First-principles data

Crystal, Symmetry, Theory, Result
B1 Co1 La1, P4/nmm, r2SCAN+rVV10, wavelength at the reflectance minimum 420 nm; reflectivity at the bottom of the spectral dip 37 %
H1 I1 O1 Sr1, C2/m, r2SCAN, electron DOS effective mass 0.33 m0; conduction-band effective DOS at 300 K 4.8e+18 cm⁻³; CB1–CB2 separation 1.43 eV; effective mass of a hole (m*h) 1.4 m0; effective hole mass for density of states calculations 3.8 m0; effective density of states for holes at T = 300 K 1.8e+20 cm⁻³
In1 Sn2 Te3, Immm, r2SCAN+rVV10, formation energy per atom -0.31 eV/atom
HfAuIn2, P4/mmm, r2SCAN, C11 155 GPa; C12 98.5 GPa; C13 84.4 GPa; C33 164 GPa; C44 53.7 GPa; C66 50.1 GPa
Au2 Fe1, I4/mmm, r2SCAN, ρλ along the worst axis 21.0 ×10⁻¹⁶ Ω m²
Ca2 Fe1 O6 Ta1, P2₁/c, r2SCAN+U, mean Bader basin volume V_Bader of Ca 11.4 Å^3; mean Bader basin volume V_Bader of Fe 7.5 Å^3; mean Bader basin volume V_Bader of Ta 8.8 Å^3; mean Bader basin volume V_Bader of O 13.0 Å^3
Cl5 K3 Zn1, I4/mcm, HSE06, calculated VBM–CBM gap 5.70 eV
CdSeO3·H2O, Pnma, r2SCAN+rVV10, mean Bader basin volume V_Bader of Cd 14.4 Å^3; mean Bader basin volume V_Bader of H 1.8 Å^3; mean Bader basin volume V_Bader of Se 16.0 Å^3; mean Bader basin volume V_Bader of O 15.1 Å^3